{"compound": "ZnInGaO4 (IGZO)", "space_group": "No. 160", "system": "calcium substituting for gallium (Ca_Ga), modeled as ordered, q = -1 defects at 1E20/cm³, 300 K, single-mode relaxation-time approximation, no phonon scattering by electrons or holes", "method": "PBEsol (partly with r2SCAN force constants) + T-matrix and Boltzmann transport", "remark": "the same calculation in r2SCAN missed its lab check on dopants that give free carriers; the defect's scattering is probably a little low; the real, disordered material conducts heat much less well", "phonon frequency at 50% cumulative lattice thermal conductivity [THz]": 1.5, "cutoff phonon mean free path for 50% accumulation of κ_lat [nm]": 220}
{"compound": "Zr-substituted R3m InGaZnO4 (Ga-site fraction 6.25%, dopant density 7.7×10²⁰ cm⁻³)", "system": "crystalline, separate Ga and Zn layers, periodic dopants (q = 0), undoped r2SCAN cell, w/o SOC", "method": "TASK on r2SCAN geometries", "remark": "not checked against measurements", "free electrons per dopant": 1}
{"compound": "cubic yttrium sesquioxide", "system": "nitrogen substituting for oxygen (N_O), charge -1, atom: O with 4 Y at 2.22 to 2.36 Å, 3.0 Å from the defect", "method": "r²SCAN", "O Bader charge q (ground state) [e]": -1.47, "shift in the QTAIM atomic charge of O from its value in the defect-free crystal [e]": 0.00}
{"compound": "diamond cubic elemental silicon", "system": "gallium–boron complex (Ga_Si–B_Si), charge -1, spin 1/2, about C3v symmetry, nucleus: Si with 4 Si at 2.36 to 2.37 Å, 6.08 Å from the atom with the most spin, mean of 3 alike", "method": "HSE", "remark": "probably depends on the cell's size; the isotropic part lacks core polarization", "²⁹Si HFC Axx (principal value of smallest magnitude) [MHz]": -2.03, "²⁹Si principal hyperfine coupling constant (intermediate in magnitude) [MHz]": -2.19, "largest-magnitude principal value of the ²⁹Si hyperfine tensor [MHz]": -12.2}
{"compound": "polar orthorhombic Hf0.5Zr0.5O2(111) thin film (space group Pca2_1) with nitrogen-terminated VN(111) top and bottom electrodes shorted together", "system": "6-cation-layer ordered-alloy film, NaCl-type VN coherently strained to it, single domain, atomically abrupt interfaces, cubic fluorite as the polarization reference", "method": "PBEsol with a finer k-mesh on r2SCAN+rVV10 geometries", "remark": "the same calculation in HSE06 missed its lab check; the electrode is strained by up to 6.9%; an electrode reconstructed", "electron SBH at the interface on the tail side of the polarization vector [eV]": 1.40, "electron Schottky barrier height with polarization pointing toward the interface [eV]": 1.29, "φBp at the interface where P points from the electrode into the film [eV]": 2.60, "depth of the valence-band maximum below the electrode Fermi level (P toward the interface) [eV]": 2.72}
{"compound": "amorphous Ga-Zn-O with Ga:Zn = 2:1", "system": "Zn atom (neighbours O at 1.92, 1.95, 2.07 and 2.09 Å; nearest metal Ga at 2.83 Å), quenched, defect-free, sample ID 1", "method": "r²SCAN", "remark": "not checked against measurements; a learned potential made the glass", "initial-state zinc 1s core-electron binding energy minus its mean value in the film without defects [eV]": 0.14}
{"compound": "Mo(110) with one threefold-site O atom per two top-layer Mo atoms (2×1 periodicity)", "system": "C atom (bonded to H and 2 C, and to 2 Mo of the surface) of intact adsorbed (benzene)(1,3-cyclohexadiene)ruthenium, adsorption density 0.89 nm⁻²", "method": "r2SCAN ΔSCF on r2SCAN+rVV10 geometries", "remark": "not checked against measurements; partly dissociated, with a bond stretched by over 18%; at best metastable, as a reacted form is lower", "core-level C 1s binding-energy shift (relative to C bonded to H, 2 C and Ru in gaseous Ru(C6H6)(chd), 1.42, 1.42 and 2.21 Å from its heavy neighbours, after adding the adsorbate-free surface's work function) [eV]": -1.22, "initial-state part of the C 1s shift (relative to C bonded to H, 2 C and Ru in gaseous Ru(C6H6)(chd), 1.42, 1.42 and 2.21 Å from its heavy neighbours, after adding the adsorbate-free surface's work function) [eV]": 1.10, "final-state (screening) part of the C 1s shift (relative to C bonded to H, 2 C and Ru in gaseous Ru(C6H6)(chd), 1.42, 1.42 and 2.21 Å from its heavy neighbours, after adding the adsorbate-free surface's work function) [eV]": -2.32}
{"compound": "gaseous BBr", "system": "name: boron monobromide", "method": "ωB97X-D3(BJ)", "q_Hirshfeld(B) [e]": -0.01, "q_Hirshfeld(Br) [e]": 0.01}
{"compound": "La-doped polar orthorhombic ZrO2 (Pca2₁) with La on 6.25% of cation sites and charge-compensating vacancies on 1.56% of O sites", "system": "film orientation (001), biaxial strain +1%, alloy model: one Zr30La2O63 SQS, domain state: single, tensor axes: 1 = long axis, 3 = P direction from the fluorite reference", "method": "r2SCAN+rVV10", "remark": "not checked against measurements", "effective thin-film piezoelectric coefficient d33,f (substrate-clamped, along the surface normal) [pm/V]": -5.89}
{"compound": "CdTe (cadmium(II) telluride)", "space_group": "No. 216", "system": "pure shear stress on the (111) plane in the [11-2] direction", "method": "r²SCAN", "strain energy at 1.4% shear strain [meV atom⁻¹]": 0.2, "strain energy at 3.5% shear strain [meV atom⁻¹]": 1.4, "strain energy at 7% shear strain [meV atom⁻¹]": 5.2, "strain energy at 10.5% shear strain [meV atom⁻¹]": 11.3, "strain energy at 14% shear strain [meV atom⁻¹]": 19.3, "strain energy at 17.5% shear strain [meV atom⁻¹]": 28.8}
{"compound": "2H-WSe2 (P63/mmc) with 12.5% of the W atoms replaced by Nb (2.0×10²¹ cm⁻³)", "system": "non-SOC calculation, bulk layered phase, ordered array of charge-neutral dopants, undoped lattice constants from r2SCAN+rVV10", "method": "HSE06 on r2SCAN+rVV10 geometries", "remark": "this method missed its lab check", "theoretical ΔEg (undoped host, same hole density, jellium background) [eV]": -0.036}
{"compound": "antipolar orthorhombic Pbca HfO2 with a magnesium cation fraction of 6.25% and a compensating oxygen-vacancy concentration of 3.12% of O sites", "system": "fully relaxed Hf30Mg2O62 supercell, one special quasi-random structure", "method": "GGA-PBEsol", "remark": "not checked against measurements", "theoretical Eg (counting any defect levels) [eV]": 4.0}
{"compound": "CoSi (cobalt monosilicide)", "space_group": "No. 198", "system": "self-supporting film (orientation (100), thickness 0.66 nm), thickness: 12 atomic layers, both terminations: Co/Si, cut 0.87 Å above the next Co/Si layer, top-face adsorbate: O (ordered, 5.2 atoms/nm²), T: 300 K, current: in-plane <100> axis of higher conductance", "method": "PBEsol on rescaled r2SCAN geometries", "remark": "not checked against measurements; for the clean film: functionals differ widely on its moments", "fraction of the adsorbate-free film's ballistic conductance along the same lattice direction": 0.801}
{"compound": "CH3F(a) → CH3(a) + F(a) on TiN(100)-N/Ti", "method": "rev-vdW-DF2", "remark": "this method missed its lab check", "intrinsic activation energy of the surface step, from the adsorbed reactant [eV]": 0.66, "apparent activation energy relative to the gas-phase reactant [eV]": 0.28}
{"compound": "an isolated pair of neutral P and S atoms", "system": "lowest electronic state found, relative to the separate atoms", "method": "scalar-relativistic Hartree-Fock", "remark": "not checked against measurements", "interatomic potential energy U(r) at r = 0.4 Å [eV]": 1168.1, "interatomic potential energy U(r) at r = 0.45 Å [eV]": 847.6, "interatomic potential energy U(r) at r = 0.5 Å [eV]": 626.4, "interatomic potential energy U(r) at r = 0.6 Å [eV]": 364.9, "interatomic potential energy U(r) at r = 0.7 Å [eV]": 229.4, "interatomic potential energy U(r) at r = 0.8 Å [eV]": 152.5}
{"compound": "amorphous Al2O3 with 7.2 OH per nm²", "system": "surface O atom (bonded to H and 2 Al; donating an H bond to O; 2.5 Å below the adsorbate-free surface's top heavy atom) beside intact adsorbed SiCl2, coverage 0.90 per nm²", "method": "r2SCAN ΔSCF on r2SCAN+rVV10 geometries", "remark": "its lab check passed, but had no case like this; one small patch, and a learned potential made the glass; the surface is metastable, as it has a lower form; at best metastable, as a reacted form is lower; a bond of the surface opens", "EB(O 1s) (adsorbate-free surface E_vac = 0, calibrated to one experimental line) [eV]": 538.08, "O 1s BE shift from the substrate signal [eV]": 2.05, "initial-state contribution to the O 1s core-level shift relative to the substrate peak [eV]": 1.46, "relaxation contribution to the O 1s chemical shift with respect to the substrate peak [eV]": 0.59}